First-principles data

r2SCAN predicts that N6 Ti4 Y1 [C2/m] has a volume of 11.1 A^3/atom.